Computed values

| Compound | Space group | System | Method | Calculated direct band gap [eV] | expt. |
|---|---|---|---|---|---|
| AlSb | F-43m | at 2 GPa | HSEsol | 2.605 | AlSb (F-43m) at ambient pressure: smallest direct gap = 2.22 eV (300 K) |
| caesium silver bismuth chloride double perovskite | - | at 4 GPa | MS2 | 2.922 | - |
| GaBP2 | P3m1 | - | DFT-PBEsol | 0.999 | - |
| caesium potassium antimonide | Fm-3m, No. 225 | at 4.5 GPa | DFT (LDA) | 1.240 | CsK2Sb (cubic, Fm-3m): band gap = 1.0 eV (p-type photocathode) |
| wurtzite zinc monoxide | P63mc, No. 186 | -1% uniaxial strain along [0001] | HSE06@PBE | 2.598 | unstrained ZnO (P63mc): band gap = 3.2 eV (300 K) |
| antifluorite dimagnesium germanide | - | - | hybrid DFT (HSE06) | 1.769 | smallest direct gap = 1.64 eV (antifluorite, E0 transition at k = 0, tentative assignment, electroreflectance) |
| wurtzite AlP | P63mc | - | hybrid DFT (HSE06) | 3.249 | AlP (zincblende, F-43m): smallest direct gap = 3.62 eV (300 K, excitonic gap, photoluminescence) |
| NaCl-type barium monosulfide | - | +2.4% biaxial strain in the (001) plane, other dimensions held | PBE+D3(BJ) | 2.525 | unstrained BaS (NaCl structure, Fm-3m): smallest direct gap = 3.94 eV (2 K, at X) |
| zinc-blende mercury(II) telluride | - | at 4 GPa | hybrid DFT (HSE06) | 0.152 | HgTe (zincblende, F-43m) at ambient pressure: band gap = 0.0 eV (298 K, zero-gap, direct) |
| InAl2BN4 | P-42m | -1% uniaxial strain along [001] | PBE0@PBE | 3.915 | - |
| CsAu3S2 | P-3m1 | - | PBE0 | 3.454 | - |
| rhombohedral sodium azide | - | started as R-3m | DFT (r2SCAN) | 4.871 | - |